Task: estimate the PBEsol result for GaSb (gallium antimonide).
Answer: atomic volume 28.5 Å^3/atom

Task: estimate the LC-ωPBE result for Cd4ZnTe5 (space group I-4m2).
Answer: atomic volume 32.2 Å^3/atom